First-principles data

crystal & system & method & remark & result \\
\hline
reaction Rh(EtCp)(cod)* + O* → Rh(cod)* + cyclo[C(CH2CH3)CH(O)CHCHCH]* on Rh(100) & cod: 1,5-cyclooctadiene & harmonic transition-state theory on optB88-vdW//rev-vdW-DF2 & the same calculation in rev-vdW-DF2 missed its lab check on barriers; an adsorbed state has a lower form, perhaps behind a barrier; only an estimate, as no saddle converged & log10 of the forward rate constant in s⁻¹ (200 °C, per site at unit coverages) 5.2; log10 of the forward rate constant in s⁻¹ (300 °C, per site at unit coverages) 6.5; log10 of the forward rate constant in s⁻¹ (400 °C, per site at unit coverages) 7.5 \\
reaction Ir(cyclo[CCHCHCHCH])(CO)2* → Ir(CO)2* + cyclo[CCHCHCHCH]* on Si-terminated IrSi(011) (axes b < a < c) & - & harmonic transition-state theory on RPBE//rev-vdW-DF2 & an adsorbate's ring lies on the surface, and has nearly left its metal & log10 of the forward rate constant in s⁻¹ (200 °C) 7.5; log10 of the forward rate constant in s⁻¹ (300 °C) 8.6; log10 of the forward rate constant in s⁻¹ (400 °C) 9.4 \\
reaction Ir(cod)(Cp)* → Ir(cyclo[CCHCHCHCH])(cod)* + H* on Ir(211) precovered with 7.7 NH per nm² & 1.82 nm² cell, cod: 1,5-cyclooctadiene & harmonic transition-state theory on RPBE//rev-vdW-DF2 & an adsorbate's ring lies on the surface, and has nearly left its metal; may be too fast, as any rise to the separated fragments isn't counted; the reactant is unbound in this method, so this means little & log10 of the forward rate constant in s⁻¹ (200 °C) 13.0; log10 of the forward rate constant in s⁻¹ (300 °C) 13.1; log10 of the forward rate constant in s⁻¹ (400 °C) 13.1 \\
surface reaction HCOOH(ads) → COOH(ads) + H(ads) on Cp-covered Ru(0001) (1.9 Cp nm⁻²) & 1.59 nm² cell & harmonic transition-state theory on optB88-vdW//rev-vdW-DF2 & the same calculation in rev-vdW-DF2 missed its lab check on clean surfaces' barriers & log10 of the forward rate constant in s⁻¹ (200 °C) 10.1; log10 of the forward rate constant in s⁻¹ (300 °C) 10.5; log10 of the forward rate constant in s⁻¹ (400 °C) 10.8; log10 of the backward rate constant in s⁻¹ (300 °C, per site at unit coverages) 3.0 \\
reaction SiH3Cl* → SiH2Cl* + H* on Si-terminated CoSi2(111) precovered with 3.4 (EtCp) per nm² & 1.49 nm² cell & harmonic transition-state theory on r²SCAN+rVV10//rev-vdW-DF2 & the same calculation in rev-vdW-DF2 missed its lab check on clean surfaces' barriers; the layer has a lower arrangement that the search missed; DFT didn't follow the whole path & log10 of the forward rate constant in s⁻¹ (200 °C) -1.6; log10 of the forward rate constant in s⁻¹ (300 °C) 0.6; log10 of the forward rate constant in s⁻¹ (400 °C) 2.1; log10 of the reaction probability per collision from the gas (300 °C, if the layer doesn't block it) -12.2 \\
the reaction SiH3CH3* → CH3* + SiH3* on Si-terminated tetragonal MoSi2(112) precovered with 4.0 N(CH3)2 per nm² & 1.24 nm² cell & harmonic transition-state theory on RPBE//rev-vdW-DF2 & the barrier may be too low, as DFT didn't follow the whole path; the reactant is unbound in this method, so this means little & log10 of the forward rate constant in s⁻¹ (200 °C) -10.2; log10 of the forward rate constant in s⁻¹ (300 °C) -6.1; log10 of the forward rate constant in s⁻¹ (400 °C) -3.3 \\
reaction Ni(Me-amd)2* → Ni(CH3NC(CH3)NCH2)(Me-amd)* + H* on Ni/Si-terminated NiSi(111) precovered with 5.2 Cl per nm² & 1.54 nm² cell, Me-amd: N,N'-dimethylacetamidinate & harmonic transition-state theory on RPBE//rev-vdW-DF2 & the layer rearranges into a higher form than its reference, and a lower one may exist; the search may have missed a lower arrangement of the layer; may be too fast, as any rise to the separated fragments isn't counted & log10 of the forward rate constant in s⁻¹ (200 °C) 2.3; log10 of the forward rate constant in s⁻¹ (300 °C) 4.2; log10 of the forward rate constant in s⁻¹ (400 °C) 5.5; log10 of the reaction probability per collision from the gas (300 °C, if the layer doesn't block it) -15.7 \\
Cp ligand loss from Al(CH3CH(CH2)CH3)2(Cp)* to give Al(CH3CH(CH2)CH3)2* and adsorbed Cp on the Al/Rh-terminated (110) surface of RhAl & - & harmonic transition-state theory on RPBE//rev-vdW-DF2 & an adsorbate's ring lies on the surface, and has nearly left its metal; no saddle was found on the path & log10 of the forward rate constant in s⁻¹ (200 °C) 12.9; log10 of the forward rate constant in s⁻¹ (300 °C) 13.0; log10 of the forward rate constant in s⁻¹ (400 °C) 13.0 \\